DFT results

transition-state theory on r²SCAN+rVV10 gives the reaction RuCp2 → C10H9Ru* + H* (by C-H scission, on the surface's metal atoms; RuCp2 = bis(cyclopentadienyl)ruthenium) at a full inhibitor layer of aniline (bound by aniline → C6H6N* + ½ H2; 4.5 per nm²), less one molecule per cell, on pristine TiN(100) (1.78 nm² cell, gas at 10 Pa) (remark: not checked against measurements; an unconfirmed saddle; assumes that the H is carried off; other bonds change too; with estimated vibrations) a log₁₀ of the net reaction rate per surface site (s⁻¹) at 150 °C, side reactions ignored of -0.4, a log₁₀ of the net reaction rate per surface site (s⁻¹) at 250 °C, side reactions ignored of 1.7 and a log₁₀ of the net reaction rate per surface site (s⁻¹) at 350 °C, side reactions ignored of 1.7.
transition-state theory on ωB97M-V//r²SCAN+rVV10 gives the reaction [C6H5N]H* + AlMe3 → [C6H5N]AlMe2* + CH4 (AlMe3 = trimethylaluminium) at a full inhibitor layer of aniline (bound by aniline + OH* → C6H6N* + H2O; 4.5 per nm²) on non-crystalline Al₂O₃ with 7.2 surface OH groups per square nanometer (1.11 nm² cell, gas at 10 Pa) (remark: not checked against measurements; one patch of a glass that a learned potential made; the slab has a lower form; with estimated vibrations) a log₁₀ of the net reaction rate per surface site (s⁻¹) at 150 °C, side reactions ignored of -21.4, a log₁₀ of the net reaction rate per surface site (s⁻¹) at 250 °C, side reactions ignored of -18.0 and a log₁₀ of the net reaction rate per surface site (s⁻¹) at 350 °C, side reactions ignored of -15.6.
transition-state theory on optB88-vdW//r²SCAN+rVV10 predicts that the reaction [CHO2]* + HfCp(NMe2)3 → NMe2* + [CHO2]Hf(C5H5)(NMe2)2* (HfCp(NMe2)3 = (cyclopentadienyl)tris(dimethylamido)hafnium) at a full inhibitor layer of HCOOH (bound by HCOOH → CHO2* + ½ H2; 7.6 per nm²), less one molecule per cell, on pristine Ru(0001) (1.57 nm² cell, gas at 10 Pa) (remark: not checked against measurements; with estimated vibrations) has a log₁₀ of the net reaction rate per surface site (s⁻¹) at 150 °C, side reactions ignored of -21.8, a log₁₀ of the net reaction rate per surface site (s⁻¹) at 250 °C, side reactions ignored of -19.0 and a log₁₀ of the net reaction rate per surface site (s⁻¹) at 350 °C, side reactions ignored of -17.0.
transition-state theory on r²SCAN+rVV10 predicts that the reaction AlMe2(OiPr) → AlC4H10O* + CH3* (AlMe2(OiPr) = isopropoxodimethylaluminium) at a full inhibitor layer of aniline (bound by aniline → C6H6N* + ½ H2; 2.0 per nm²), less one molecule per cell, on bare W(110) (1.48 nm² cell, gas at 10 Pa) (remark: not checked against measurements; from a constrained structure, not a true saddle; the product can fall back, so it assumes a further step that takes 1 s; with estimated vibrations) has a log₁₀ of the net reaction rate per surface site (s⁻¹) at 150 °C, side reactions ignored of 4.3, a log₁₀ of the net reaction rate per surface site (s⁻¹) at 250 °C, side reactions ignored of 4.1 and a log₁₀ of the net reaction rate per surface site (s⁻¹) at 350 °C, side reactions ignored of 3.6.
transition-state theory on optB88-vdW//r²SCAN+rVV10 predicts that the reaction O-H* + Ru(EtCp)2 → O-Ru(EtCp)* + EtCpH (Ru(EtCp)2 = bis(ethylcyclopentadienyl)ruthenium) at a full inhibitor layer of (diethylamino)trimethylsilane (bound by SiMe3(NEt2) + H* → SiC3H9* + C4H11N; 2.8 per nm²) on non-crystalline SiO₂ with 4.1 surface OH groups per square nanometer (1.45 nm² cell, gas at 10 Pa) (remark: not checked against measurements; from a constrained structure, not a true saddle; one patch of a glass that a learned potential made; the final products' energy is unknown; the slab has a lower form; with estimated vibrations) has a log₁₀ of the net reaction rate per surface site (s⁻¹) at 150 °C, side reactions ignored of -58.9, a log₁₀ of the net reaction rate per surface site (s⁻¹) at 250 °C, side reactions ignored of -48.2 and a log₁₀ of the net reaction rate per surface site (s⁻¹) at 350 °C, side reactions ignored of -41.0.
transition-state theory on HSE06-D3(BJ)//r²SCAN+rVV10 gives the reaction RuCpEt(CO)2 → Ru(C5H5)Et(CO)* + CO (RuCpEt(CO)2 = dicarbonyl(cyclopentadienyl)(ethyl)ruthenium) at a full inhibitor layer of acetylacetone (enol) (bound by Hacac + NH2* → C5H7O2* + NH3; 3.4 per nm²), less one molecule per cell, on amorphous Si₃N₄ surface with 4.3 NH₂ nm⁻² and 4.3 NH nm⁻² (1.16 nm² cell, gas at 10 Pa) (remark: not checked against measurements; a higher saddle may lie on the way; its edge-sharing tetrahedra may be unusually reactive; no saddle was found; one patch of a glass that a learned potential made; the products lie above the transition state; the slab has a lower form; with estimated vibrations) a log₁₀ of the net reaction rate per surface site (s⁻¹) at 150 °C, side reactions ignored of -28.2, a log₁₀ of the net reaction rate per surface site (s⁻¹) at 250 °C, side reactions ignored of -23.3 and a log₁₀ of the net reaction rate per surface site (s⁻¹) at 350 °C, side reactions ignored of -19.9.
transition-state theory on ωB97M-V//r²SCAN+rVV10 gives the reaction [C6H6N]* + Hf(MeCp)2Me(OMe) → Me* + [C6H6N]Hf(MeCp)2(OMe) (Hf(MeCp)2Me(OMe) = methoxo(methyl)bis(methylcyclopentadienyl)hafnium) at a full inhibitor layer of aniline (bound by aniline + OH* → C6H6N* + H2O; 4.2 per nm²), less one molecule per cell, on non-crystalline HfO₂ with 6.7 surface OH groups per square nanometer (1.19 nm² cell, gas at 10 Pa) (remark: not checked against measurements; one patch of a glass that a learned potential made; with estimated vibrations) a log₁₀ of the net reaction rate per surface site (s⁻¹) at 150 °C, side reactions ignored of -18.2, a log₁₀ of the net reaction rate per surface site (s⁻¹) at 250 °C, side reactions ignored of -15.5 and a log₁₀ of the net reaction rate per surface site (s⁻¹) at 350 °C, side reactions ignored of -13.6.
transition-state theory on r²SCAN+rVV10 predicts that the reaction Ru(PhEt)(Et-chd) → Ru(PhEt)* + Et-chd (Ru(PhEt)(Et-chd) = (1-ethyl-1,4-cyclohexadiene)(ethylbenzene)ruthenium) on non-crystalline Ta₂O₅ with 4.7 surface OH groups per square nanometer (1.27 nm² cell, gas at 10 Pa) (remark: this method missed its lab check on sticking probabilities; a lower path may exist; a structure isn't fully relaxed; one patch of a glass that a learned potential made; the saddle may be that of another motion; the slab has a lower form; with estimated vibrations) has a log₁₀ of the net reaction rate per surface site (s⁻¹) at 150 °C, side reactions ignored of -20.3, a log₁₀ of the net reaction rate per surface site (s⁻¹) at 250 °C, side reactions ignored of -15.6, a log₁₀ of the net reaction rate per surface site (s⁻¹) at 350 °C, side reactions ignored of -13.5 and a log₁₀ of the net reaction rate per surface site (s⁻¹) at 450 °C, side reactions ignored of -12.1.